First-principles data

When Li4Mn3GeP2 in P4mm is calculated with r²SCAN, the volume is 15.6 Å³ per atom. When LiGdMgSn in F-43m is calculated with r²SCAN, the volume is 22.2 Å³ per atom. We ran the learned potential PET-MAD, at its own relaxed structure and not DFT's on ThOF$_2$ in P6$_3$/mmc and found that its volume in a learned potential, at its own relaxed structure is 12.93 Å³ per atom, its formation energy in a learned potential, at its own relaxed structures is -4.362 eV per atom and its energy above rivals in a learned potential, at its own relaxed structures is -2 meV per atom. When ThOF2 (phase not stated) is measured, the formation enthalpy is -4.311 eV/atom (298 K). We ran HSE06 on CoCsO$_2$ in Fdd2 and found that its formation energy is -1.38 eV per atom. We ran PBE on AlLi$_5$S$_4$ in I-42m and found that its volume is 17.4 Å³ per atom. We ran r2SCAN+rVV10 on Sn$_2$PtS$_6$ in P-31m and found that its density is 5.21 g/cm³ and its cohesive energy is 4.03 eV/atom. When Al$_2$AgCl$_7$ in Cc is calculated with HSE06, the computed least direct gap is 5.18 eV. When Sm$_3$CBi in Pm-3m is calculated with PBEsol, the PBEsol gap of the bands other than f, at the valence in the Hubbard-I limit is 0.0 eV.